crystal & symmetry & case & functional & remark & result \\
\hline
cubic SiC$_2$N$_4$ & Pn$\bar{3}$m & - & DFT-HSE06 & - & a-axis lattice constant 6.635 Å; calculated density 1.229 g/cm3; average nearest-neighbor distance 1.267 Å; shortest C–neighbor distance in the first coordination shell 1.199 Å; longest center-to-vertex distance in the C coordination polyhedron 1.199 Å \\
monoclinic Ti$_4$Pb$_2$O$_9$F$_2$ & C2/m & (010) biaxial strain, ε = +1% & optB88-vdW & - & CBM effective mass 1.62 m₀ \\
trigonal Mo$_2$VSe$_4$Te$_2$ & P3m1 & - & TM & - & net magnetization 0.11 Bohr magnetons per atom \\
ScMgAg2Au3 & C2 & - & DFT-PBEsol & - & DOS near E$_F$ (about ±0.2 eV) 0.441 states/eV per atom; G$_{VRH}$ 29.24 GPa; VRH Young's modulus 80.91 GPa; Voigt-Reuss-Hill Poisson ratio ν$_{VRH}$ 0.384; polycrystalline longitudinal elastic wave velocity v$_l$ 3.662 km/s; isotropic aggregate V$_S$ 1.591 km/s \\
orthorhombic SnIn$_3$Au$_3$Co & Pmm2 & collinear AFM, moments changing sign from one (100) plane to the next & DFT-r2SCAN & - & net magnetization 0.00 Bohr magnetons per atom \\
orthorhombic Rh$_5$Hf$_3$ & Pbam & - & DFT-HSE06 & - & enthalpy of formation -1.11 eV atom⁻¹ \\
tetragonal CoTa$_2$ & I4/mcm & - & OFR2 & doubtful: the average over energy may be far from the value at the Fermi level itself, and can even change the other way & DOS near E$_F$ (about ±0.2 eV) 0.873 states/eV per atom \\
cubic CdPd$_3$ & Pm$\bar{3}$m & - & optB88-vdW & - & DOS near E$_F$ (about ±0.2 eV) 1.037 states/eV per atom; mean Fermi speed 3.629 10⁵ m/s \\